DFT results

Ba₄N₂BrI (No. 166) was studied in DFT-PBEsol, where its θ_D from the mean sound velocity equals 195.8 K. Sr₅Te₃SSe (No. 8) was studied in DFT-HSE06, where its calculated bandgap equals 2.5 eV. Within vdW-DF3-opt1, intermetallic HfTiZn₂ (No. 225) (remark: without LO-TO splitting) is found to have an ω_max(Γ) of 221 cm^-1. BaSrZnSi (R3m) (on the lattice of BaSrZnAl) was studied in DFT-HSE06, where its calculated bandgap equals 0.0 eV.